cubic TiCo (Pm3̄m, no. 221), -2.4% uniaxial strain along [111] by MEAM (force field) -> strain energy 7.209 meV per atom, σ (uniaxial, tension positive) -7.869 GPa
monoclinic SnGe₄Si₇ (Cm, no. 8), -2% biaxial strain in the (010) plane by PET-OMat-S (machine-learned potential) -> strain energy 9.276 meV per atom, mean in-plane stress (negative in compression) -3.324 GPa
trigonal Fe₇Ni₂ (P3̄m1, no. 164), +2.4% biaxial strain in the (0001) plane by rVV10 -> strain energy 15.67 meV per atom, mean in-plane stress (negative in compression) 8.613 GPa
monoclinic Mg₂SnCdSe₄ (C2/m, no. 12), -0.75% biaxial strain in the (010) plane by GGA-PBEsol -> strain energy 0.970 meV per atom, mean in-plane stress (negative in compression) -0.868 GPa
β-As2Te3 (R-3m), +2.4% uniaxial strain along [0001] by r2SCAN+D3(BJ) -> strain energy 1.236 meV per atom, σ (uniaxial, tension positive) 0.602 GPa
orthorhombic Ge₂N₂O (Cmc2₁, no. 36), -1.5% uniaxial strain along [100] by r²SCAN -> strain energy 1.771 meV per atom, σ (uniaxial, tension positive) -2.496 GPa
tetragonal Ir₃Co (I4/mmm, no. 139), +2% uniaxial strain along [001] by MACE-MPA-0 (machine-learned potential) -> strain energy 6.931 meV per atom, σ (uniaxial, tension positive) 8.119 GPa
monoclinic Cd₄Se₃Te (Cm, no. 8), +2.4% biaxial strain in the (100) plane by Stillinger-Weber (force field) -> strain energy 10.43 meV per atom, mean in-plane stress (negative in compression) 2.317 GPa
fluorite-type AuIn₂, +1.8% shear strain between [001] and [110] by PET-MAD-S 1.6 (machine-learned potential) -> strain energy 0.386 meV per atom, shear stress 0.299 GPa
trigonal La₃In₂Ga (P3̄m1, no. 164), +1.6% biaxial strain in the (11-20) plane, other dimensions held by MACE-MPA-0 (machine-learned potential) -> strain energy 4.989 meV per atom, mean in-plane stress (negative in compression) 1.610 GPa
Sc5GeSeS4 (C2/m), +3.6% biaxial strain in the (010) plane, other dimensions held by MACE-MPA-0 (machine-learned potential) -> strain energy 24.60 meV per atom, mean in-plane stress (negative in compression) 4.911 GPa
tetrataenite (FeNi), -2.4% uniaxial strain along [001] by EAM (force field) -> strain energy 1.770 meV per atom, σ (uniaxial, tension positive) -2.081 GPa